1. H-Si(110) surface with each top Si atom singly terminated, etch step F(g) → F (on the site's neighbour Si), with the surface's Si-Si (the named bond) parted (the first reaction of F• near the Si-Si chain bond of (*Si)(*SiH)SiF2; once the site has reacted with 1 HF), lateral cell size: 1.25 nm²: r2SCAN+rVV10 newly formed Si–F bond distance in the product state 1.64 Å
2. amorphous SiO2 with a surface F coverage of 4.1 nm⁻², etch step (*O)3SiF + CH3F(g) → (*O)2SiF2 + *OCH3 (CH3F breaking the Si-O back bond), Si site with initial bond lengths Si-F 1.56 Å and Si-O 1.61, 1.62, 1.64 Å, breaking the 1.61 Å bond, 1.45 nm² cell: r2SCAN+rVV10 (remark: one patch of a glass that a learned potential made; one site of one small amorphous model; other bonds change too; the surface is metastable, as it has a lower form) newly formed Si–F bond distance in the product state 1.58 Å, newly formed O–C bond distance in the product state 1.43 Å